| crystal | symmetry | system | functional | result | measured |
|---|---|---|---|---|---|
| Pd5SiSn | R3m | pressurized to 8 GPa | PBE | volumetric mass density 10.44 g/cm^3; mean nearest-neighbour distance 2.528 Å; shortest Si–neighbor distance in the first coordination shell 2.315 Å; maximum first-shell bond length around silicon 2.742 Å; relative volume variation -8.403 % | - |
| MoSb2 | Pnnm | - | PBEsol | volumetric mass density 8.181 g/cm^3; mean nearest-neighbour distance 2.693 Å; unit-cell edge length a 6.290 Å; b lattice parameter 6.887 Å; lattice parameter c 3.181 Å; mean distance d_avg of the 6 nearest atoms from the Mo site 2.711 Å | - |
| LiAuTa2O6 | R3 | - | PBEsol | volumetric mass density 9.629 g/cm^3; mean nearest-neighbour distance 1.993 Å; unit-cell edge length a 5.317 Å; lattice parameter c 13.99 Å; mean distance d_avg of the 3 nearest atoms from the Au site 2.255 Å | - |
| willemite-II trisilicon tetranitride | I-43d | -1% (001) biaxial strain | PBEsol | volumetric mass density 3.497 g/cm^3; mean nearest-neighbour distance 1.741 Å; shortest Si–neighbor distance in the first coordination shell 1.741 Å; maximum first-shell bond length around silicon 1.744 Å; strain perpendicular to the (001) plane 1.104 % | unstrained Si3N4 (phase not stated): density = 3.1 g/cm³ (bulk) |
| ZrPb3S4Se4 | P3m1 | - | PBE+D3(BJ) | volumetric mass density 6.597 g/cm^3; mean nearest-neighbour distance 2.747 Å; unit-cell edge length a 3.900 Å; lattice parameter c 22.10 Å; mean distance d_avg of the 6 nearest atoms from the Pb site 2.791 Å | - |
| LaAlTe3 | I-4m2 | - | PBEsol | volumetric mass density 5.047 g/cm^3; mean nearest-neighbour distance 2.838 Å; unit-cell edge length a 4.394 Å; lattice parameter c 18.70 Å; mean first-shell distance ⟨R⟩ for the Te site 2.883 Å | - |
| Co2FeZn | P4/mmm | - | PBE | volumetric mass density 8.473 g/cm^3; mean nearest-neighbour distance 2.459 Å; unit-cell edge length a 2.865 Å; mean distance d_avg of the 8 nearest atoms from the Zn site 2.518 Å | - |
| Sr2HfTiO6 | P4/mbm | - | PBEsol | volumetric mass density 6.562 g/cm^3; mean nearest-neighbour distance 2.108 Å; unit-cell edge length a 5.602 Å; lattice parameter c 8.026 Å | - |
| Sr3Mg3N4 | P2/m | - | PBE | volumetric mass density 3.488 g/cm^3; mean nearest-neighbour distance 2.205 Å; unit-cell edge length a 5.841 Å; b lattice parameter 3.915 Å; lattice parameter c 8.252 Å; lattice angle β of the conventional cell 98.63 ° | - |
| WTi3Si2Ta2 | Pm | - | PBEsol | volumetric mass density 9.906 g/cm^3; mean nearest-neighbour distance 2.607 Å; unit-cell edge length a 4.445 Å; b lattice parameter 3.363 Å; lattice parameter c 8.364 Å; lattice angle β of the conventional cell 91.67 ° | - |
| TaNb5P6 | Pmm2 | - | PBEsol | volumetric mass density 7.390 g/cm^3; mean nearest-neighbour distance 2.522 Å; unit-cell edge length a 3.292 Å; b lattice parameter 9.950 Å; lattice parameter c 5.702 Å; mean distance d_avg of the 6 nearest atoms from the P site 2.522 Å | - |
| Sn2ZrGeS4Se4 | C2 | - | r2SCAN | volumetric mass density 3.899 g/cm^3; mean nearest-neighbour distance 2.378 Å; unit-cell edge length a 8.486 Å; b lattice parameter 10.02 Å; lattice parameter c 8.470 Å; lattice angle β of the conventional cell 91.65 ° | - |
| Zr3Co3Ge2Si | P-6 | - | PBEsol | volumetric mass density 7.776 g/cm^3; mean nearest-neighbour distance 2.516 Å; unit-cell edge length a 6.316 Å; lattice parameter c 3.856 Å; mean distance d_avg of the 15 nearest atoms from the Zr site 2.956 Å | - |
| ordered Sn0.25Si0.75O2 | P2/m | - | PBE | volumetric mass density 5.035 g/cm^3; mean nearest-neighbour distance 1.828 Å; unit-cell edge length a 4.352 Å; b lattice parameter 2.833 Å; lattice parameter c 8.854 Å; lattice angle β of the conventional cell 90.35 ° | - |
| NbTi3Si8 | Pmm2 | - | PBEsol | volumetric mass density 4.531 g/cm^3; mean nearest-neighbour distance 2.496 Å; unit-cell edge length a 3.520 Å; b lattice parameter 3.572 Å; lattice parameter c 13.44 Å; mean distance d_avg of the 10 nearest atoms from the Nb site 2.698 Å | - |
| TiSbSe2Te2 | Pm | - | PBE | volumetric mass density 5.293 g/cm^3; mean nearest-neighbour distance 2.681 Å; unit-cell edge length a 6.924 Å; b lattice parameter 3.752 Å; lattice parameter c 7.042 Å; lattice angle β of the conventional cell 92.31 ° | - |
| K2CdF2Cl2 | P4/mmm | - | r2SCAN+D3(BJ) | volumetric mass density 2.831 g/cm^3; mean nearest-neighbour distance 2.526 Å; unit-cell edge length a 4.450 Å; lattice parameter c 8.872 Å; mean first-shell distance ⟨R⟩ for the Cl site 2.564 Å | - |
| MgSc | Pm-3m | - | LDA | volumetric mass density 2.662 g/cm^3; mean nearest-neighbour distance 3.039 Å; unit-cell edge length a 3.509 Å; mean distance d_avg of the 8 nearest atoms from the Sc site 3.039 Å | a = 3.597 Å (CsCl type, 298 K) |
| Ba2LaPaO6 | Fm-3m | - | PBEsol | volumetric mass density 6.788 g/cm^3; mean nearest-neighbour distance 2.377 Å; unit-cell edge length a 8.982 Å; mean distance d_avg of the 6 nearest atoms from the La site 2.336 Å | - |
| SnCuO2 | Cm | - | rev-vdW-DF2 | volumetric mass density 6.029 g/cm^3; mean nearest-neighbour distance 1.966 Å; unit-cell edge length a 5.872 Å; b lattice parameter 4.194 Å; lattice parameter c 9.637 Å; lattice angle β of the conventional cell 95.89 ° | - |
| MoAg | Pm-3m | - | PBE | volumetric mass density 10.16 g/cm^3; mean nearest-neighbour distance 2.787 Å; unit-cell edge length a 3.218 Å; shortest Mo–X distance (X any atom) 2.787 Å | - |
| LaScSb2O6 | R3m | - | PBE | volumetric mass density 4.718 g/cm^3; mean nearest-neighbour distance 2.048 Å; unit-cell edge length a 6.216 Å; lattice parameter c 16.51 Å; mean first-shell distance ⟨R⟩ for the Sb site 2.449 Å | - |
| ordered Ti1.5Zr1.5C2 | P3m1 | - | LDA | volumetric mass density 5.750 g/cm^3; mean nearest-neighbour distance 2.154 Å; unit-cell edge length a 3.155 Å; lattice parameter c 15.59 Å; mean first-shell distance ⟨R⟩ for the Zr site 2.253 Å | - |
| ordered Zn0.4Cd0.6S0.8Te0.2 | I-4m2 | - | PBEsol | volumetric mass density 5.001 g/cm^3; mean nearest-neighbour distance 2.452 Å; unit-cell edge length a 4.074 Å; lattice parameter c 28.96 Å; mean distance d_avg of the 4 nearest atoms from the Zn site 2.365 Å | - |
| RuAgCuIn | Pmmm | - | PBEsol | volumetric mass density 10.53 g/cm^3; mean nearest-neighbour distance 2.716 Å; unit-cell edge length a 3.750 Å; b lattice parameter 3.930 Å; lattice parameter c 4.146 Å; mean distance d_avg of the 12 nearest atoms from the Ru site 2.789 Å | - |
| TiReS2Te2 | P-6m2 | - | PBE+D3(BJ) | volumetric mass density 7.251 g/cm^3; mean nearest-neighbour distance 2.576 Å; unit-cell edge length a 3.384 Å; lattice parameter c 12.78 Å; mean distance d_avg of the 6 nearest atoms from the Ti site 2.740 Å | - |
| Ni2RuCuAl2 | P-4m2 | - | PBEsol | volumetric mass density 6.318 g/cm^3; mean nearest-neighbour distance 2.393 Å; unit-cell edge length a 4.117 Å; lattice parameter c 5.211 Å; mean distance d_avg of the 10 nearest atoms from the Ru site 2.478 Å | - |
| zirconium silicon telluride | P4/nmm | - | PBE | volumetric mass density 5.913 g/cm^3; mean nearest-neighbour distance 2.792 Å; unit-cell edge length a 3.685 Å; mean distance d_avg of the 8 nearest atoms from the Si site 2.714 Å | density = 6.309 g/cm³ (tetragonal, X-ray density from lattice parameters), a = 3.697 Å (tetragonal) |
| CuGeAl2Se5 | P3m1 | - | rev-vdW-DF2 | volumetric mass density 5.263 g/cm^3; mean nearest-neighbour distance 2.563 Å; unit-cell edge length a 3.713 Å; lattice parameter c 15.45 Å; mean first-shell distance ⟨R⟩ for the Se site 2.647 Å | - |
| CdCoF4 | Cmmm | AFM stacking of FM (010) layers | PBEsol | volumetric mass density 5.153 g/cm^3; mean nearest-neighbour distance 2.050 Å | - |
| Ca2AuAg | Fm-3m | - | LDA | volumetric mass density 7.222 g/cm^3; mean nearest-neighbour distance 3.063 Å; unit-cell edge length a 7.075 Å; mean distance d_avg of the 8 nearest atoms from the Ca site 3.063 Å | - |
| cubic strontium titanium oxide | Pm-3m | - | PBEsol | volumetric mass density 5.171 g/cm^3; mean nearest-neighbour distance 2.107 Å; unit-cell edge length a 3.891 Å; mean distance d_avg of the 6 nearest atoms from the Ti site 1.946 Å | density = 5.122 g/cm³ (293 K), a = 3.91 Å (single crystal, substrate, X-ray diffraction) |